Calculated properties

Formula & Space group & Theory & Surface energy σ [J/m2] \\
\hline
NaSnP(11-20) & R3m, no. 160 & r²SCAN+rVV10 & 0.77 \\